Computed values

r2SCAN run on orthorhombic Tm2Co3Ga9 (Cmcm) finished: elastic tensor component C11 = 238 GPa, elastic tensor component C12 = 98.8 GPa, elastic tensor component C13 = 57.0 GPa, elastic tensor component C22 = 237 GPa, elastic tensor component C23 = 65.3 GPa, elastic tensor component C33 = 218 GPa
r2SCAN+U run on monoclinic BiMnSnO6 (Pc) finished: elastic tensor component C44 = 83.3 GPa, elastic tensor component C55 = 81.6 GPa, elastic tensor component C66 = 142 GPa, elastic tensor component C15 = 3.2 GPa, elastic tensor component C25 = 5.8 GPa, elastic tensor component C35 = -13.8 GPa